First-principles data

Formula & System & Functional & Remark & E$_a$ from the adsorbed reactant [eV] \\
\hline
the reaction Ru(dmbd)(CO)3* → Ru(CH3C(CH)C(CH2)CH3)(CO)3* + H* on Ru(10-15) precovered with 1.2 dmbd per nm² & 1.69 nm² cell, dmbd: 2,3-dimethylbutadiene & optB88-vdW//rev-vdW-DF2 & the same calculation in rev-vdW-DF2 missed its lab check on clean surfaces' barriers; an adsorbed state may be short-lived & 0.81 \\